tetragonal BeZn3O4 in I-42m, No. 121, temperature: 300 by HSE06 -> κL,c (300 K, BTE, HSE06) 23.63 W/(m K)
tetragonal indium monoxide in I4/mmm, No. 139, temperature: 300 by HSE06 -> κL,c (300 K, BTE, HSE06) 20.24 W/(m K)
orthorhombic CuGeAsS in Pmn2_1, No. 31, temperature: 300 by HSE06 -> κL,c (300 K, BTE, HSE06) 8.26 W/(m K)
tetragonal silicon disulfide in I-42d, No. 122, temperature: 300 by HSE06 -> κL,c (300 K, BTE, HSE06) 15.31 W/(m K)
monoclinic Sb2OSe2 in C2/m, No. 12, temperature: 300 by HSE06+D3 -> κL,c (300 K, BTE, HSE06) 1.20 W/(m K)
monoclinic strontium zinc tungstate in P2_1/c, No. 14, temperature: 300 by HSE06 -> κL,c (300 K, BTE, HSE06) 2.86 W/(m K)
orthorhombic AlBiO3 in Pcca, No. 54, temperature: 300 by HSE06 -> κL,c (300 K, BTE, HSE06) 2.66 W/(m K)
cristobalite-type boron arsenate, temperature: 300 by HSE06 -> κL,c (300 K, BTE, HSE06) 34.11 W/(m K)
tetragonal MgAg2SiTe4 in I-4, No. 82, temperature: 300 by HSE06 -> κL,c (300 K, BTE, HSE06) 1.19 W/(m K)
Cs2Mg3SnP4 in Cm, temperature: 300 by HSE06 -> κL,c (300 K, BTE, HSE06) 1.92 W/(m K)
monoclinic yttrium disulfide in P2_1/c, No. 14, temperature: 300 by HSE06 -> κL,c (300 K, BTE, HSE06) 2.82 W/(m K)
orthorhombic TiSc2O5 in Cmc2_1, No. 36, temperature: 300 by HSE06 -> κL,c (300 K, BTE, HSE06) 9.54 W/(m K)
monoclinic Y2O4 in C2/m, No. 12, temperature: 300 by HSE06 -> κL,c (300 K, BTE, HSE06) 15.27 W/(m K)
rhombohedral Al4C3 in R-3m, temperature: 300 by HSE06 -> κL,c (300 K, BTE, HSE06) 28.85 W/(m K)
Sc3AlO6 in R-3, temperature: 300 by HSE06 -> κL,c (300 K, BTE, HSE06) 15.87 W/(m K)
tetragonal thulium oxyiodide in P4/nmm, No. 129, temperature: 300 by HSE06+D3 -> κL,c (300 K, BTE, HSE06) 0.90 W/(m K)